{"compound": "zircon-type HfSiO4", "system": "pair made of fluorine on the oxygen site and lanthanum on the hafnium site (FO–LaHf), charge 0, Cs symmetry, atom: the defect's F, with 1 Si, 1 La and 1 Hf as neighbours", "method": "DFT-r2SCAN", "largest wavenumber from the one-atom partial Hessian (rest of the lattice frozen) [cm^-1]": 687, "Einstein wavenumber along the intermediate principal axis (all other atoms fixed) [cm^-1]": 298, "lowest principal Einstein frequency of the atom with the rest of the lattice held fixed [cm^-1]": 195}
{"compound": "Pca2_1 ZrO2 (001) slab in vacuum (6 cation layers)", "system": "polar axis c, 1×2 cell, with 2 × (OH⁻ added on the positive face and H⁺ added on the negative face), doped with 1 Y for Zr and 1 interstitial H per 53 Å² cell, dopants in the middle layers", "method": "r2SCAN+rVV10", "remark": "not checked against measurements; sensitive to the arrangement of H; the k-mesh can miss a band edge", "IE (positive polar face) [eV]": 6.67, "ionisation potential at the negatively polarised face [eV]": 5.84, "EA (positive polar face) [eV]": 2.72, "EA of the negatively polarized surface [eV]": 1.89, "calculated bandgap (counting any surface states) [eV]": 4.0}